Task: estimate the r²SCAN on r²SCAN+rVV10 geometries result for a C atom (bonded to 3 H and N; one of 4 alike) of intact adsorbed SiMe2(NMe2)2 on amorphous HfO2 with 6.7 F per nm² (coverage 0.84 per nm²) (remark: one small patch, and a learned potential made the glass; the surface is metastable, as it has a lower form).
Answer: ground-state Bader charge of C 0.30 e, Bader charge on core-ionised C, counting the hole's positive charge -0.80 e, extra electrons in the adsorbate's Bader volumes with the core hole relative to the ground state (overestimate of charge transfer) 0.09 and spread of initial-state C 1s binding-energy shifts over like sites (maximum minus minimum) 0.37 eV